| crystal | space group | system | method | volume [Å³ per atom] |
|---|---|---|---|---|
| Zn4SSe2Te | I-42m | - | r2SCAN | 23.2 |
| InAlP2 | P-4m2 | +2% uniaxial strain along [001] | PBEsol | 22.9 |